First-principles data

SrPaCl6 (No. 148) by r2SCAN+rVV10 (remark: the magnetic order is undecided) => net magnetic moment 0.12 μB/atom
Pt2V8O15 (C2/c), (11-1) surface by DFT (r2SCAN) (remark: perhaps lowered by a distortion) => surface energy 0.92 J/m2
gamma''-iron mononitride by DFT (PBEsol) => shear modulus 78 GPa, Young's modulus 215 GPa
Tl3PmS3 (No. 11) by G₀W₀@HSE06 (remark: 4f levels left out) => least direct gap by G0W0 from HSE06 2.61 eV, excess of the least direct gap over the band gap by G0W0 from HSE06 0.45 eV
orthorhombic cesium sulphate by DFT (r2SCAN) => formation energy -2.04 eV/atom; vs observed: formation enthalpy = -1443 kJ/mol (298 K)
lanthanum monosilicide (No. 63) by DFT (r2SCAN) (remark: the magnetic order is undecided) => largest atomic moment 0.07 μB, magnetisation 0.03 T, size of the spin polarisation at Fermi level 19 %
olivine MnFeSiO4 by r2SCAN+U => density 4.27 g/cm³, energy above competing phases 8 meV/atom; vs observed: density = 4.249 g/cm³ (olivine, 298 K, X-ray diffraction)
CaPbN2 (No. 115), non-spin-polarized by DFT (r2SCAN) => volume 18.0 Å³/atom
GaGeAs (No. 44) by r2SCAN+rVV10 => net magnetic moment 0.00 μB/atom
NbSbTe (No. 12), (001) slab by r2SCAN+rVV10 => surface energy 0.30 J/m2
Cs2CoF6 (Fm-3m) by DFT (r2SCAN) => shear modulus 8 GPa, Young's modulus 20 GPa
Ti6CN2 (No. 136) by DFT (r2SCAN) => shear modulus 131 GPa, Young's modulus 324 GPa
Ti5Ge4 (No. 62) by DFT (r2SCAN) => density 6.12 g/cm³, energy above competing phases -22 meV/atom, cohesive energy 5.06 eV/atom, states at Fermi level 0.52 per eV per atom
barium disulfide (No. 15) by r2SCAN+rVV10 => density 3.82 g/cm³, energy above competing phases 6 meV/atom, cohesive energy 4.48 eV/atom; vs observed: density = 3.84 g/cm³ (YbS2 type, single crystal, X-ray density, X-ray diffraction)
NaInTe2 (No. 72) by hybrid DFT (HSE06) => computed least direct gap 1.71 eV, density 5.08 g/cm³
pyrochlore yttrium ruthenate, bands: r2scan, kelvin: 600 by r2SCAN+DMFT on the frontier bands at 600 K => instantaneous local moment along one axis by DMFT on the frontier bands 1.97 μB